Calculated properties

[RPBE//r²SCAN+rVV10] (01-12) facet of InF3, reaction InH2* + F* → In vacancy + InH2F(g) at a top In atom (originally bonded to 6 F), 1.17 nm^2 surface supercell (remark: not checked against measurements; a state may be metastable): desorption energy (E_des) of the etch product = 2.30 eV
[optB88-vdW//rev-vdW-DF2] elementary step cyclo[CCHCHCHCH]* → cyclo[CCCHCHCH]* + H* on the Ni/Si-terminated NiSi(111) surface (remark: not checked against measurements): reaction energy relative to isolated adsorbed species, without coadsorbate interactions = -0.53 eV
[harmonic transition-state theory on r²SCAN+rVV10//rev-vdW-DF2] AlI4* → AlI3* + I* on the Al-terminated θ-CuAl2(001) surface (remark: the same calculation in rev-vdW-DF2 missed its lab check on barriers; an adsorbate has partly split): log10 of the rate constant of the forward reaction in s⁻¹ at 200 °C = 10.9, log10 of the rate constant of the forward reaction in s⁻¹ at 300 °C = 11.1, log10 of the rate constant of the forward reaction in s⁻¹ at 400 °C = 11.2
[LAK on r²SCAN geometries] amorphous In-Ga-Zn-O (In:Ga:Zn = 3:1:2), Ga atom (bonded to 4 O; 3.85 Å from the defect) at an O vacancy holding two H (charge 0; as two H on metals; the missing O was bonded to 2 In, 1 Ga and 1 Zn; nearest metals In at 2.1 Å, In at 2.1 Å, Ga at 2.3 Å, Zn at 2.8 Å and Ga at 3.3 Å) (remark: such values missed their lab check; a learned potential made the glass; includes a lasting rearrangement of the glass): gallium-71 quadrupolar coupling C_Q = -12.8 MHz
[optB88-vdW//rev-vdW-DF2] reaction step Ta(NH)Cl4(ad) → Ta(HCl)NCl3(ad) over ε-TaN(10-11) with nitrogen termination (remark: the same calculation in rev-vdW-DF2 missed its lab check; a bond is so stretched that an adsorbate may be little more than its pieces; the barrier may be too low, as DFT didn't follow the whole path; the barrier may be far too high, as the path may not begin at the reactant's lowest pose): forward activation barrier from the adsorbed reactant = 2.66 eV
[ωB97M-V/SMD//B3LYP-D4] aqueous SiH3-SnH3, before any attack on the bond shown by the dash: WBI of the Si–Sn bond to the leaving group = 0.99, intrinsic atomic orbital (IAO) charge on the Si center = 0.31 e, leaving-tin IAO charge = 0.55 e, energy of the highest occupied molecular orbital = -9.664 eV, LUMO energy (may be a diffuse state) = 0.976 eV
[ωB97X-D3(BJ)] TS for the abstraction RhCl(CO)2 + SiCl3 → Rh(CO)2 + SiCl4 in the gas phase, on the doublet potential energy surface: absolute value of the imaginary frequency = 89 1/cm, length of the extra rhodium-silicon bond connecting the two reaction partners = 2.28 Å, MBO of the extra Rh–Si bond between the two reactants = 0.74, length of the extra rhodium-chlorine bond connecting the two reaction partners = 2.55 Å, MBO of the extra Rh–Cl bond between the two reactants = 0.42, Hirshfeld partial charge summed over the first reactant's atoms = 0.07 e
[PBE0-D3(BJ)] gas-phase reaction HfCl(OiPr)3 → Hf(OiPr)3 + Cl (remark: not checked against measurements): bond dissociation enthalpy at 298 K = 519.8 kJ mol⁻¹, ΔrS(298 K, 1 bar) = 153 J/(mol K)
[optB88-vdW//r²SCAN+rVV10] amorphous Al2O3 bearing 7.2 fluorine atoms per square nanometer, reaction [C6H7N]* + MoO2Cl2 → [C6H7N]·MoO2Cl2 at a full inhibitor layer of aniline (bound by aniline → aniline*; 0.9 per nm²), simulation cell cross-section 1.11 nm² (remark: not checked against measurements; one patch of a glass that a learned potential made; the slab has a lower form): TS energy relative to separated reactants = 0.44 eV, E_TS − E_IS, with the adsorbed state as initial state (IS) = 1.42 eV, energy of the adsorbed products relative to the separated reactants = 0.43 eV, reaction energy from the separated reactants to the separated products = 1.55 eV
[r²SCAN+rVV10 + harmonic transition-state theory on rescaled r²SCAN geometries and vibrations] CoSi (space group P2_13, no. 198), F hopping between interstitial positions (remark: not checked against measurements; most of the impurity would be trapped at vacancies, so a measured diffusivity would be lower): common logarithm of the diffusion constant in m² s⁻¹ at 100 °C = -14.8, common logarithm of the diffusion constant in m² s⁻¹ at 400 °C = -11.0, common logarithm of the diffusion constant in m² s⁻¹ at 800 °C = -9.2, diffusion E_a (local Arrhenius slope, 400 °C) = 0.64 eV, log10 of the diffusion pre-exponential factor D_0 (m²/s) at 400 °C = -6.2
[scalar-relativistic r²SCAN] neutral Ne atom interacting with a neutral Xe atom in vacuum, most stable electronic state found, plus sign indicates excess positive charge on the Xe side: electric dipole moment μ(r = 1.1 Å) = -1.45 D, electric dipole moment μ(r = 1.2 Å) = -1.90 D, electric dipole moment μ(r = 1.3 Å) = -2.31 D, electric dipole moment μ(r = 1.4 Å) = -2.68 D, electric dipole moment μ(r = 1.5 Å) = -2.88 D, electric dipole moment μ(r = 1.6 Å) = -2.84 D
[rev-vdW-DF2] Al(C2H5)2Cp adsorbed on Al/Ni-terminated NiAl(110) (remark: this method missed its lab check on binding energies; some starts fell apart, so it may be short-lived): Gibbs free energy change on adsorption (harmonic) at 200 °C and 10 Pa = 0.12 eV, Gibbs free energy change on adsorption (harmonic) at 300 °C and 10 Pa = 0.43 eV, Gibbs free energy change on adsorption (harmonic) at 400 °C and 10 Pa = 0.73 eV